Compound & System & Theory & Remark & Result \\
\hline
hydroxylated (001) surface of anatase TiO$_{2}$ with 4.7 terminal OH groups per nm² & surface Ti atom (bonded to 5 O, and to N of the adsorbate; 1.6 Å below the adsorbate-free surface's top heavy atom) beside intact adsorbed 1,2,4-triazole, surface coverage 0.78 nm⁻² & HSE06 ΔSCF on r²SCAN+rVV10 geometries & the real surface's full reconstruction is left out; less sure for a transition metal in a compound & Ti 2p3/2 BE shift from the substrate signal 0.00 eV \\
pristine C54 TiSi$_{2}$(001) & Ti atom (bonded to 4 Br, and to 2 Si and 2 Ti of the surface) of intact adsorbed TiBr4, surface coverage 0.64 nm⁻² & r²SCAN ΔSCF on r²SCAN+rVV10 geometries & not checked against measurements; the thin slab distorts; the surface is metastable, as it has a lower form; partly dissociated, with a bond stretched by over 18%; less sure for a transition metal in a compound & XPS chemical shift of Ti 2p3/2 vs. Ti bonded to 4 Br in TiBr$_{4}$(g) (adsorbate-free surface work function added) -6.05 eV; initial-state Ti 2p3/2 binding energy shift (vs. Ti bound to 4 Br in gaseous TiBr$_{4}$, work function of the adsorbate-free surface added) -2.93 eV; final-state (FS) term of the Ti 2p3/2 CLS (ref. Ti bound to 4 Br in TiBr$_{4}$ gas, adsorbate-free surface WF added) -3.12 eV \\
H-terminated Si$_{0.5}$Ge$_{0.5}$(100)-(2×1) (one H per dimer atom) & Ti atom (in Cl3Ti; bonded to 3 Cl, and to Si of the surface) of the adsorbed product of the step Si-H* + TiCl4 → Si-TiCl3* + HCl, surface coverage 0.82 nm⁻² & HSE06 ΔSCF on r²SCAN+rVV10 geometries & not checked against measurements; one random arrangement of the alloy; the product may have lower forms; less sure, as electrons probably drifted into a level that the hole pulls down; less sure for a transition metal in a compound & XPS chemical shift of Ti 2p3/2 vs. Ti bonded to 4 Cl in TiCl$_{4}$(g) -4.18 eV \\